Computed values

Nb6Mo3O18(SeO3)4(SeO4)2 [C2], (001) surface; HSE06, with the vacuum from r²SCAN+rVV10; EA (HSE06, most stable surface): 5.92 eV